DFT results

Crystal & Symmetry & Theory & Enthalpy of formation [eV atom⁻¹] & measured \\
\hline
rhombohedral CCl12Sc7 & R3 & DFT (r2SCAN) & -2.16 & - \\
triclinic K2CrWN4 (potassium chromium tungsten nitride) & P1 & DFT (r2SCAN) & -0.63 & - \\
AgHf(BO3)2 & C2/c & DFT (r2SCAN) & -2.38 & - \\
cubic La3GaBr3 (lanthanum gallium bromide) & Pm-3m & r2SCAN+rVV10 & -1.61 & - \\
orthorhombic intermetallic Ca4AgGa3 & Pmm2 & DFT (r2SCAN) & -0.45 & - \\
monoclinic Na2Mn2VSe4 (sodium manganese vanadium selenide) & C2/m & DFT (r2SCAN) & -1.09 & - \\
Eu2YbCoC4 & C2/m & DFT (r2SCAN) & -0.21 & - \\
orthorhombic AsGdTe & Pnma & r2SCAN+rVV10 & -1.38 & - \\
cubic Ba2TbOsO6 (barium terbium osmium oxide) & Fm-3m & DFT (r2SCAN) & -2.77 & - \\
orthorhombic intermetallic Pt3Au2Ga8 & Cmmm & DFT (r2SCAN) & -0.40 & - \\
orthorhombic Hg2InBr (mercury indium bromide) & Cmcm & r2SCAN+rVV10 & -0.35 & - \\
tetragonal intermetallic Sc2TiNi9 & P4/mmm & DFT (r2SCAN) & -0.40 & - \\
tetragonal Ag2AsBaSb & P4/nmm & r2SCAN+rVV10 & -0.57 & - \\
MnF2 & Pbcn & r2SCAN+U & -2.95 & MnF2 (P42/mnm): formation enthalpy -795.5 kJ/mol (298 K) \\
monoclinic intermetallic Y3InGa3 & C2/m & DFT (r2SCAN) & -0.70 & - \\
monoclinic C2CdHgO6 & C2/c & DFT (r2SCAN) & -1.24 & - \\
hexagonal CeCl4H2Pu & P-6m2 & r2SCAN+rVV10 & -1.98 & - \\
cubic Fr2PbCl6 (francium lead chloride) & Fm-3m & r2SCAN+rVV10 & -1.66 & - \\
orthorhombic Ca3In2Sb4 (calcium indium antimonide) & Pnnm & r2SCAN+rVV10 & -0.83 & - \\
YCo2Ge4 & Pnma & DFT (r2SCAN) & -0.33 & - \\
C15H10Br2ClHgN3O & P-1 & r2SCAN+rVV10 & -0.10 & - \\
Rb3KBi2O5 & Cm & DFT (r2SCAN) & -1.45 & - \\
Na3Mn3CrSe8 & R-3m & DFT (r2SCAN) & -0.96 & - \\
tetragonal MgGaVO4 (magnesium gallium vanadium oxide) & P4122 & r2SCAN+U & -2.60 & - \\